compound	space group	case	theory	remark	formation energy [eV]
Nb5Fe4Si4	I4/m, No. 87	point defect V_Si^{0}, 26 atoms per supercell, pure elements as reference	DFT-HSE06	doubtful: it includes the strain energy of another functional's geometry	-5.57